First-principles data

| Formula | Symmetry | System | Theory | Remark | E_vac − E_F [eV] |
|---|---|---|---|---|---|
| Ag₄Ca₅Pd | #123 | (110) surface plane, 10.2-Å-thick slab | HSE06 | - | 2.76 |
| F₃OW | #63 | sheet, 2-layer-thick film | r²SCAN+rVV10 | - | 5.57 |
| B1 cadmium(II) oxide | - | (001) surface plane, 11.8-Å-thick slab | GGA-PBEsol | doubtful | 4.97 |
| PoY | #225 | (001) surface plane, 15.6-Å-thick slab | GGA-PBEsol | - | 3.33 |
| B₃W₄ | #12 | (110) surface plane, 11.8-Å-thick slab | WC | - | 3.77 |
| HfZn₅Zr₄ | #123 | (110) surface plane, 9.3-Å-thick slab | r²SCAN | - | 4.11 |
| F₂TlV | - | (11-20) film, about 10 Å thick, orientation given in the ordered crystal's axes, with indium in place of the outermost thallium | WC | - | 2.97 |
| AsIrZr | #44 | (100) surface plane, 4.1-Å-thick slab | r²SCAN+rVV10 | - | 4.41 |
| RuCu2Al6 | P-3m1 | (11-20) surface, 8.1 Å film | GGA-PBEsol | - | 4.53 |
| Au₂RhSc₃ | #123 | (101) surface plane, 9.4-Å-thick slab | r²SCAN+SOC | - | 3.51 |
| C₄Sc₂Ta₃ | #12 | (001) surface plane, 20.6-Å-thick slab | r²SCAN+SOC | - | 2.62 |
| Ba₃In₂Pd₇ | #12 | (100) surface plane, 14.0-Å-thick slab | r²SCAN+SOC | - | 3.25 |
| BiSb₃SeTe₅ | - | Bi(Te) (q = 0) center (site 3 of 5) in a sheet, 20-atom simulation cell | GGA-PBEsol | doubtful | 4.89 |
| MgRh₄Zn₃ | #166 | (11-20) surface plane, 10.6-Å-thick slab | r²SCAN+rVV10 | - | 4.75 |
| Ag₅Au₆In | - | (001) film, ~12 Å thick ({110} of the parent tetragonal lattice) | WC | - | 4.56 |
| CrNb₃ | #225 | (110) surface plane, 11.2-Å-thick slab | LDA | - | 4.73 |